Computed values

Co2P-type MnFeP by DFT-r2SCAN → √⟨u_a²⟩ of Mn at 298 K 0.075 angstrom, b-axis RMS displacement of Mn at 298 K 0.072 angstrom, square root of the c-axis mean-square displacement (MSD) of Mn at 298 K 0.066 angstrom, √⟨u_a²⟩ of Fe at 298 K 0.059 angstrom, b-axis RMS displacement of Fe at 298 K 0.056 angstrom, square root of the c-axis mean-square displacement (MSD) of Fe at 298 K 0.056 angstrom
CaCu2Sn2 (C2/m, #12) by DFT-r2SCAN → one-dimensional rms displacement of Ca atoms at 298 K 0.117 angstrom, one-dimensional rms displacement of Cu atoms at 298 K 0.102 angstrom, one-dimensional rms displacement of Sn atoms at 298 K 0.096 angstrom
kyawthuite (BiSbO4), T/K = 600 by DFT-r2SCAN → median phonon mean free path for heat conduction 15 nm, median group speed of heat-conducting phonon modes 2.4 km s⁻¹, median phonon lifetime (heat-carrying modes) 6.2 ps
Sr2CaBi2 (P-3m1), at 600 K by r²SCAN+rVV10 → 50% quantile of the κ_L-weighted phonon frequency distribution 29 1/cm, 90% quantile of the κ_L-weighted phonon frequency distribution 117 1/cm
ZnTeO4 (Pnc2) by DFT-r2SCAN → highest electromechanical coupling k² in the thickness-shear mode 1.0 %, highest e_31,f under substrate clamping 0.28 C m⁻², largest energy harvesting figure of merit e_31,f²/ε 0.56 GPa
LaAg5S4 (C2/m, #12) by DFT-r2SCAN (remark: has imaginary modes; without LO-TO splitting) → highest phonon wavenumber at q = 0 (without LO–TO splitting) 288 1/cm
GaSe2 (P1, #1), electrons as charge carriers by r²SCAN with spin–orbit coupling (remark: The undoped crystal's own electrons and holes change the coefficient by 10 μV/K or more up to 10¹⁸ per cm³ at 900 K, and the second set's often at heavier doping and lower temperature too. Those values hang on the gap, and on giving electrons and holes the same relaxation time. r2SCAN usually makes a gap too narrow. HSE06 gives these bands a gap of 1.57 eV) → Seebeck coefficient α for a doping density of 1e+18/cm³ at 300 K -501 μV K⁻¹, Seebeck coefficient α for a doping density of 1e+19/cm³ at 300 K -308 μV K⁻¹, Seebeck coefficient α for a doping density of 1e+20/cm³ at 300 K -140 μV K⁻¹, Seebeck coefficient α for a doping density of 1e+21/cm³ at 300 K -47 μV K⁻¹
IrTe2 (C2/m, #12) by PBEsol with spin–orbit coupling → temperature coefficient of resistivity at 300 K 0.35 % per K, electrical resistivity at 77 K 5.3 micro-ohm cm, 8 nm wire resistivity at 300 K along the best of three axes 60 micro-ohm cm, current-weighted electron mean free path at 300 K 19 nm, Drude momentum relaxation time at 300 K 38 fs, electronic part of the thermal conductivity at 300 K derived from the electrical resistivity via the W–F law 24 W/m·K
ordered Hg0.5Zn0.5Te (P-4m2, #115), electrons as charge carriers by HSE06 with spin–orbit coupling → Seebeck coefficient α for a doping density of 1e+18/cm³ at 300 K -155 μV K⁻¹, Seebeck coefficient α for a doping density of 1e+19/cm³ at 300 K -48 μV K⁻¹
Al2Te5 (Cmc21) by DFT-HSE06 → high-frequency dielectric constant 10.4, refraction index 3.23, optical birefringence 1.159, reflectivity below the band gap 0.278, electronic polarizability 41.7 Å³ per formula unit
4H-Cu by DFT-r2SCAN → plasma energy ħω_p 8.9 eV, v_F,rms 1.08 ×10⁶ m/s, ħω_ln 18 meV, coupling-weighted RMS phonon energy 20 meV, λ⟨(ħω)²⟩ 58 meV², energy below which phonons contribute 50% of the EPC constant λ 19 meV [expt.: Cu (Fm-3m): plasma energy 9.3 eV (optical constants)]
La2Rh4GaGe3 (P-4m2) by DFT-r2SCAN → T_c (μ* = 0.10) 5.4 K, T_c (μ* = 0.16) 3.3 K
KCu2VS4 (Ama2, #40) by DFT-r2SCAN → largest longitudinal component of the piezoelectric stress tensor in any direction 0.42 C m⁻², hydrostatic charge coefficient d_h (absolute value) 2.8 pC/N, longitudinal piezoelectric g constant maximised over direction 185 mV m/N
YAuTe2 (R3m) by r²SCAN+rVV10 → gravimetric heat capacity at constant volume (298 K) 0.180 kJ/(kg K)
ordered Ge0.5Si0.5O2 (I-4, #82), T/K = 300 by DFT-r2SCAN → a-axis phonon thermal conductivity κ_ph 14 W/m·K, b-axis lattice thermal conductivity 14 W/m·K, phonon thermal conductivity parallel to c 9.0 W/m·K
Pb2Sb2O7 (Ima2, #46) by DFT-HSE06 → high-frequency dielectric constant 4.70, refraction index 2.17, optical birefringence 0.021, reflectivity below the band gap 0.136, electronic polarizability 20.5 Å³ per formula unit